{"compound": "cubic perovskite Cl3CsYb", "space_group": "Pm-3m, No. 221", "system": "+2.4% uniaxial strain along [110]", "method": "BLYP+D3(BJ)", "minimum optical phonon frequency ω_min at the Γ point (imaginary modes negative) [cm-1]": 42.79}